Calculated properties

r²SCAN run on monoclinic AlCu4 (space group P2_1/m) finished: 3d-projected electron count per Cu site in the occupied bands = 9.8, occupied Cu 3d band centre relative to EF = -3.42 eV, 3p-projected electron count per Al site in the occupied bands = 2.9, occupied Al 3p band centre relative to EF = -4.05 eV